Simulation summary

Task: estimate the PBEsol result for WRu3CoSi5 in P4mm.
Answer: softest optical mode frequency at q = 0 (negative if unstable) 66.12 cm^-1